Computed values

Compound, Space group, Case, measured, Theory, Remark, Result
tetragonal Ga₃PSb₂, "I-4m2, no. 119", -, -, DFT-PBE, -, formation energy -0.20 eV/atom
HfMnGa2, Cmmm, on the lattice of TiMnGa2, -, DFT-PBEsol, -, mean distance to the nearest neighbour 2.585 Å; mean distance from the Hf site to its 12 nearest neighbours 2.741 Å
Bi2Co2Al2O9, Pbam, -, -, DFT (r2SCAN), -, largest spin moment on one atom 0.000 μB
rhombohedral PtRh₅B₆, "R32, no. 155", +1% equibiaxial strain in (0001), -, DFT-PBEsol, -, lattice constant a 5.985 Å; lattice constant c 11.78 Å; density 10.56 g/cm³; mean distance to the nearest neighbour 2.074 Å; shortest distance from Rh to its first shell of neighbours 2.193 Å; longest distance from Rh to its first shell of neighbours 2.231 Å
hexagonal W₃Ta₂N₅, "P-6m2, no. 187", -, -, rSCAN, -, volume 10.4 Å³/atom
FeCl2, R-3m, -, "density 3.16 g/cm³ (lawrencite, specific gravity), a = 3.58, c = 17.55 Å (CdCl2 type, X-ray powder diffraction)", rev-vdW-DF2, -, density 3.439 g/cm³; mean distance to the nearest neighbour 2.450 Å; lattice constant a 3.473 Å; lattice constant c 17.57 Å; mean distance from the Fe site to its 4 nearest neighbours 2.450 Å
tetragonal Ta₂BaLi₂O₇, "I4/mmm, no. 139", "ε_[110] = -1.5%, uniaxial", -, DFT (r2SCAN), -, mean transverse strain 0.630 %
rhombohedral FeMnLa₂O₆, "R-3, no. 148", -, -, DFT (r2SCAN), not the ground state, magnetic moment 0.10 μB/atom
hexagonal EuGe₂, "P6/mmm, no. 191", +3% equibiaxial strain in (0001), -, DFT (r2SCAN), -, magnetic moment 2.33 μB/atom
LiAsSe2, Cm, -, -, DFT (LDA), -, lattice constant a 5.388 Å; lattice constant b 5.322 Å; lattice constant c 5.551 Å; density 5.010 g/cm³; mean distance to the nearest neighbour 2.459 Å; β of the conventional cell 92.92 °
rhombohedral HfLi₈O₆, "R-3, no. 148", "(0001) biaxial strain, ε_∥ = +1.6%, ε_⊥ = 0", -, AM05, doubtful: it includes the strain energy of another functional's geometry, energy relative to the unstrained cell 1.520 meV/atom
B11 AgTi, "P4/nmm, no. 129", at 3 GPa, -, DFT (r2SCAN), doubtful, density of states within about 0.2 eV of the Fermi level 0.393 states/eV per atom; mean Fermi velocity 4.329 10⁵ m/s